DFT results

r2SCAN meta-GGA gives the O_i defect in Ti in P63/mmc, no. 194 (lowest-energy site, O coordinated by 6 Ti) (remark: rough, from a coarse k-mesh) a relaxation volume of 3.8 Å3.
r2SCAN meta-GGA gives the (V_O + Li_Mg) complex in MgO (charge-state-specific ground-state geometry) (remark: not checked against measurements) a V_rel (q = +1, EF = VBM) of 2.8 Å3, a defect relaxation volume in charge state +1 at EF = E_CBM of 12.6 Å3, a min. slope of formation energy vs. (001) biaxial tensile strain across orientational variants of the defect, q = +1, EF = VBM of -65 meV/%, an upper bound over defect orientations of the formation energy change per unit tensile biaxial strain in the (001) plane, charge +1, Fermi level at VBM of -29 meV/%, a strain derivative of the defect formation energy for uniaxial stress along [110] (tensile strain positive), charge state +1, EF at the VBM, minimum over defect orientations of -31 meV/% and a strain coefficient of the formation energy (tension positive) for uniaxial loading along [110] with free lateral relaxation, most positive over orientations, charge +1, Fermi level at EV of -14 meV/%.
r2SCAN meta-GGA predicts that N substituting for Si in an off-center position in Pt2Si in I4/mmm, no. 139 has a relaxation volume in a 216-site supercell of -1.8 Å3, a shortest defect–Pt distance of 2.07 Å, a Δr(N), displacement of the defect atom from the site centre of 0.80 Å and a Bader net charge of the nitrogen atom forming the defect of -0.79 e.
r2SCAN meta-GGA predicts that the V_C defect in C in Fd-3m, no. 227 (charge-state-specific ground-state geometry) has a V_rel (q = +1, EF = VBM) of 0.8 Å3, a defect relaxation volume in charge state +1 at EF = E_CBM of 1.6 Å3, a min. slope of formation energy vs. (001) biaxial tensile strain across orientational variants of the defect, q = +1, EF = VBM of -72 meV/%, an upper bound over defect orientations of the formation energy change per unit tensile biaxial strain in the (001) plane, charge +1, Fermi level at VBM of -21 meV/%, a strain derivative of the defect formation energy for uniaxial stress along [110] (tensile strain positive), charge state +1, EF at the VBM, minimum over defect orientations of -74 meV/% and a strain coefficient of the formation energy (tension positive) for uniaxial loading along [110] with free lateral relaxation, most positive over orientations, charge +1, Fermi level at EV of 3 meV/%.
HSE06 hybrid DFT predicts that the (H_i + Sb_Si) complex in Si (charge-state-specific ground-state geometry) has a V_rel (q = 0) of 13.1 Å3, a slope of the defect formation energy versus biaxial strain in the (001) plane (tensile positive) for charge state 0 of -101 meV/%, a rate of change of the formation energy with uniaxial-stress tensile strain along [110], q = 0, lowest value over orientations of -53 meV/% and a rate of change of the formation energy with uniaxial-stress tensile strain along [110], q = 0, highest value over orientations of -41 meV/%.
HSE06 hybrid DFT gives the (V_N + Ge_Al) complex in AlN (charge-state-specific ground-state geometry) (remark: not checked against measurements) a V_rel (q = +2, EF = VBM) of 1.9 Å3, a defect relaxation volume in charge state +2 at EF = E_CBM of 15.9 Å3, a dE_f/dε_∥ ((001) biaxial strain, tension positive, charge state +2, EF = E_VBM) of 174 meV/%, a strain derivative of the defect formation energy for uniaxial stress along [100] (tensile strain positive), charge state +2, EF at the VBM, minimum over defect orientations of 47 meV/% and a strain coefficient of the formation energy (tension positive) for uniaxial loading along [100] with free lateral relaxation, most positive over orientations, charge +2, Fermi level at EV of 69 meV/%.
DD-r2SCAN gives the (H_i + C_O) complex in bixbyite In2O3 in Ia-3, no. 206 (charge-state-specific ground-state geometry) (remark: not checked against measurements) a V_rel (q = +1, EF = VBM) of 8.2 Å3, a defect relaxation volume in charge state +1 at EF = E_CBM of 13.9 Å3, a min. slope of formation energy vs. (001) biaxial tensile strain across orientational variants of the defect, q = +1, EF = VBM of -192 meV/%, an upper bound over defect orientations of the formation energy change per unit tensile biaxial strain in the (001) plane, charge +1, Fermi level at VBM of 98 meV/%, a strain derivative of the defect formation energy for uniaxial stress along [110] (tensile strain positive), charge state +1, EF at the VBM, minimum over defect orientations of -124 meV/% and a strain coefficient of the formation energy (tension positive) for uniaxial loading along [110] with free lateral relaxation, most positive over orientations, charge +1, Fermi level at EV of 48 meV/%.
RPBE gives the V_Ta defect in bcc Ta (remark: the same calculation in PBEsol missed its lab check) a relaxation volume of -8.2 Å3, a biaxial strain coefficient of the formation energy, (110) plane, tensile strain positive of 94 meV/% and a slope of defect formation energy vs. axial tensile strain, uniaxial stress in the [100] direction of 23 meV/%.
r2SCAN meta-GGA gives Ag on Ga's site in InGaZnO4 in P2/m (with its cations ordered, in its lowest form at each charge) (remark: not checked against measurements) a V_rel (q = 0) of 7.1 Å3, a slope of the defect formation energy versus biaxial strain in the (001) plane (tensile positive) for charge state 0 of -153 meV/% and a slope of defect formation energy vs. axial tensile strain, uniaxial stress in the [100] direction, q = 0 of -41 meV/%.
r2SCAN meta-GGA predicts that the Ti_Ru defect in RuSi in Pm-3m, no. 221 (remark: it's magnetic in only some functionals) has a relaxation volume in a 216-site supercell of 4.0 Å3, a shortest defect–Si distance of 2.56 Å, a Bader net charge of the titanium atom forming the defect of 1.16 e and a Ti defect site moment along the supercell's total magnetic moment of 0.95 μB.
DFT (PBEsol) predicts that the Fe_Ta defect in WC-type TaN (remark: not checked against measurements) has a relaxation volume of -3.2 Å3, a local magnetic moment on the solute atom of 2.4 μB, a change in total magnetic moment due to the defect of 2.7 μB, a biaxial strain coefficient of the formation energy, (001) plane, tensile strain positive of 52 meV/% and a slope of defect formation energy vs. axial tensile strain, uniaxial stress in the [100] direction of 18 meV/%.
r2SCAN meta-GGA predicts that the Ti_Si defect in TiSi2 in Cmcm, no. 63 (Si 4c site with nearest-neighbor Si at 2.51 Å) has a relaxation volume in a 216-site supercell of 6.0 Å3, a shortest defect–Si distance of 2.56 Å and a Bader net charge of the titanium atom forming the defect of 1.12 e.
HSE06 hybrid DFT predicts that the C_O defect in ordered Hf0.5Zr0.5O2 in Pc, no. 7 (ordered alloy, lowest-energy configuration for each charge state) (remark: not checked against measurements) has a V_rel (q = -2, EF = VBM) of 8.1 Å3, a defect relaxation volume in charge state -2 at EF = E_CBM of 4.6 Å3, a dE_f/dε_∥ ((001) biaxial strain, tension positive, charge state -2, EF = E_VBM) of -114 meV/% and a slope of defect formation energy vs. tensile strain, uniaxial stress along [100], charge -2, Fermi level at the valence band edge of 17 meV/%.
r2SCAN meta-GGA predicts that the Al_Pd defect in Pd2Al3 in P-3m1, no. 164 has a relaxation volume in a 180-site supercell of 4.7 Å3, a shortest defect–Al distance of 2.63 Å, a Δr(Al), displacement of the defect atom from the site centre of 0.09 Å and a Bader net charge of the aluminum atom forming the defect of 0.07 e.
DD-r2SCAN gives the As_O defect in m-HfO2 (charge-state-specific ground-state geometry) (remark: not checked against measurements) a V_rel (q = +1, EF = VBM) of 8.5 Å3, a defect relaxation volume in charge state +1 at EF = E_CBM of 9.7 Å3, a dE_f/dε_∥ ((001) biaxial strain, tension positive, charge state +1, EF = E_VBM) of -313 meV/% and a slope of defect formation energy vs. tensile strain, uniaxial stress along [100], charge +1, Fermi level at the valence band edge of -59 meV/%.
r2SCAN meta-GGA gives nitrogen diffusing interstitially in PtAl2 in Fm-3m, no. 225 (highest-energy TS for 3D migration, N coordination: 2 Al + 1 Pt) (remark: rough, from a coarse k-mesh) a relaxation volume of 8.9 Å3.
DD-r2SCAN predicts that the (H_i + P_Si) complex in HfSiO4 in I41/amd, no. 141 (charge-state-specific ground-state geometry) (remark: the pair may not be bound; not checked against measurements) has a V_rel (q = +2, EF = VBM) of 1.0 Å3, a defect relaxation volume in charge state +2 at EF = E_CBM of 8.8 Å3, a dE_f/dε_∥ ((001) biaxial strain, tension positive, charge state +2, EF = E_VBM) of -58 meV/%, a strain derivative of the defect formation energy for uniaxial stress along [100] (tensile strain positive), charge state +2, EF at the VBM, minimum over defect orientations of -60 meV/% and a strain coefficient of the formation energy (tension positive) for uniaxial loading along [100] with free lateral relaxation, most positive over orientations, charge +2, Fermi level at EV of 5 meV/%.
HSE06 hybrid DFT gives C on As's site next to O on As's site in zinc-blende AlAs in F-43m (in its lowest form at each charge) (remark: the pair may not be bound; not checked against measurements) a V_rel (q = -2, EF = VBM) of -52.6 Å3, a defect relaxation volume in charge state -2 at EF = E_CBM of -46.0 Å3, a min. slope of formation energy vs. (001) biaxial tensile strain across orientational variants of the defect, q = -2, EF = VBM of 201 meV/%, an upper bound over defect orientations of the formation energy change per unit tensile biaxial strain in the (001) plane, charge -2, Fermi level at VBM of 377 meV/%, a strain derivative of the defect formation energy for uniaxial stress along [110] (tensile strain positive), charge state -2, EF at the VBM, minimum over defect orientations of 49 meV/% and a strain coefficient of the formation energy (tension positive) for uniaxial loading along [110] with free lateral relaxation, most positive over orientations, charge -2, Fermi level at EV of 188 meV/%.
DD-r2SCAN gives the B_Be defect in wurtzite BeO (charge-state-specific ground-state geometry) (remark: not checked against measurements) a V_rel (q = +1, EF = VBM) of -2.3 Å3, a defect relaxation volume in charge state +1 at EF = E_CBM of 5.8 Å3, a dE_f/dε_∥ ((001) biaxial strain, tension positive, charge state +1, EF = E_VBM) of 115 meV/% and a slope of defect formation energy vs. tensile strain, uniaxial stress along [100], charge +1, Fermi level at the valence band edge of 43 meV/%.
r2SCAN meta-GGA predicts that the Mg_i defect in CuAu-I ordered In0.5Ga0.5As in P-4m2, no. 115 (ordered phase of the alloy, lowest-energy point on the hopping path) (remark: a rival form or path lies close; not checked against measurements) has a V_rel (q = +2, EF = VBM) of 23.4 Å3 and a defect relaxation volume in charge state +2 at EF = E_CBM of 54.1 Å3.
RPBE predicts that the (V_Cu + Au_Cu) complex in Cu (in the lowest-energy configuration along its migration path) (remark: a rival form or path lies close; the same calculation in PBEsol missed its lab check) has a relaxation volume of 2.7 Å3.
r2SCAN meta-GGA predicts that the N vacancy at the cation-centered (111) coherent twin boundary in ZrN in Fm-3m, no. 225 has a relaxation volume far from the fault of 0.2 Å3.
DFT (PBEsol) predicts that the W_Pt defect in Pt (remark: this method missed its lab check) has a relaxation volume of 0.1 Å3, a biaxial strain coefficient of the formation energy, (111) plane, tensile strain positive of -1 meV/% and a slope of defect formation energy vs. axial tensile strain, uniaxial stress in the [100] direction of 0 meV/%.
r2SCAN meta-GGA predicts that F trapped at a vacancy of Al in TiAlN2 in I41/amd (F next to 1 Al and 2 Ti and 4 N, one Ti atom moved from its own site to a site of Al) (remark: rough, from a coarse k-mesh) has a relaxation volume of 7.3 Å3.
DFT (PBEsol) gives interstitial Mn in β-Si3N4 in P63/m (in the lowest form on its migration path) (remark: not checked against measurements) a V_rel (q = 0) of 2.2 Å3.
r2SCAN meta-GGA gives fluorine diffusing interstitially in RhAl in Pm-3m, no. 221 (highest-energy TS for 3D migration, F coordination: 3 Al + 2 Rh) (remark: rough, from a coarse k-mesh) a relaxation volume of 14.8 Å3.
DFT (PBEsol) gives the Ge_Mo defect in alpha-MoSi2 in I4/mmm, no. 139 (remark: not checked against measurements) a relaxation volume of 8.1 Å3, a biaxial strain coefficient of the formation energy, (001) plane, tensile strain positive of -230 meV/% and a slope of defect formation energy vs. axial tensile strain, uniaxial stress in the [100] direction of -85 meV/%.
r2SCAN meta-GGA predicts that the Ge_i defect in monoclinic ZrO2 in P21/c, no. 14 (in the lowest-energy configuration along its migration path) (remark: a rival form or path lies close; an unsure charge correction; not checked against measurements) has a V_rel (q = +4, EF = VBM) of 10.5 Å3 and a defect relaxation volume in charge state +4 at EF = E_CBM of 11.0 Å3.
r2SCAN (VASP) predicts that lanthanum replacing aluminum at the intrinsic stacking fault on the (111) plane in Al in Fm-3m, no. 225 has a relaxation volume far from the fault of 27.1 Å3.
DFT (PBEsol) predicts that the (V_Ni + Co_Ni) complex in MnP-type NiSi (in the lowest-energy configuration along its migration path) (remark: a rival form or path lies close; not checked against measurements) has a relaxation volume of -5.2 Å3.
r2SCAN meta-GGA predicts that the Mn_Sc defect in Al3Sc in Pm-3m, no. 221 has a relaxation volume in a 216-site supercell of -6.8 Å3, a shortest defect–Al distance of 2.83 Å, a Bader net charge of the manganese atom forming the defect of 0.07 e and a Mn defect site moment along the supercell's total magnetic moment of 3.48 μB.
r2SCAN meta-GGA gives the V_Si defect in CoSi in P213, no. 198 a relaxation volume in a 128-site supercell of -0.2 Å3.